Calculated properties

When a (0 1 0)-oriented surface of orthorhombic LaY<sub>2</sub>RhPd<sub>2</sub>Sn<sub>3</sub> [Amm2, #38] (slab thickness = 12.9 Å) is calculated with HSE06, the work function Φ is 3.25 eV.
When a (1 1 0)-oriented surface of monoclinic Y<sub>2</sub>Pt<sub>2</sub>In<sub>3</sub> [C2/m, #12] (slab thickness = 11.9 Å) is calculated with PBEsol, the work function Φ is 3.50 eV.
We ran optB88-vdW on a (110) thin film of TiMo<sub>2</sub> (~11 Å thick, outermost Ti replaced by Ta) and found that its work function Φ is 4.73 eV.
We ran r2SCAN on a (1 0 0)-oriented surface of tetragonal BaMgCuAs<sub>2</sub> [I-4m2, #119] (slab thickness = 6.3 Å) and found that its work function Φ is 3.32 eV.
When a (0 1 0)-oriented surface of monoclinic Co<sub>2</sub>Pt<sub>4</sub>CuAl [Cm, #8] (slab thickness = 4.1 Å) is calculated with PBEsol, the work function Φ is 5.02 eV.
When a (10-10)-oriented surface of hexagonal SrAu<sub>2</sub>In [P6<sub>3</sub>/mmc, #194] (slab thickness = 12.4 Å) is calculated with PBEsol, the work function Φ is 3.27 eV.
We ran HSEsol+SOC on a (11-20)-oriented surface of trigonal TiVMo<sub>2</sub>N<sub>4</sub> [P3m1, #156] (slab thickness = 4.2 Å) and found that its work function Φ is 3.82 eV.
We ran optB88-vdW on a (11-20)-oriented surface of rhombohedral HfTiN<sub>2</sub> [R-3m, #166] (slab thickness = 9.3 Å) and found that its work function Φ is 3.27 eV.
We ran r2SCAN on the (100) surface of LaZrAs [P4/nmm] (10.4 Å film) and found that its work function Φ is 3.17 eV.
We ran r2SCAN+rVV10 on a sheet of Ta2NiS4 [P-3m1] (2 layers) (remark: doubtful) and found that its work function Φ is 5.81 eV.
When a (10-10)-oriented surface of hexagonal LaCuIn [P-62m, #189] (slab thickness = 19.3 Å) is calculated with r2SCAN+SOC, the work function Φ is 2.79 eV.
We ran PBEsol on the neutral Se vacancy in a sheet of HfVS<sub>2</sub>Se<sub>2</sub> (36-atom supercell) (remark: doubtful) and found that its work function Φ is 5.24 eV.
We ran N12-SX on the (10-10) surface of TiMoC2 [R-3m] (3.5 Å film) and found that its work function Φ is 3.61 eV.
When a (10-11)-oriented surface of hexagonal VNi<sub>6</sub>Ge<sub>6</sub> [P6/mmm, #191] (slab thickness = 7.5 Å) is calculated with PBEsol, the work function Φ is 4.79 eV.
When a (0 1 0)-oriented surface of orthorhombic InPd<sub>4</sub>Sb<sub>3</sub> [Imm2, #44] (slab thickness = 11.2 Å) is calculated with PBEsol, the work function Φ is 4.76 eV.
We ran TASK on the (11-20) surface of YRhAl4Ge2 [R-3m] (10.2 Å film) and found that its work function Φ is 3.85 eV.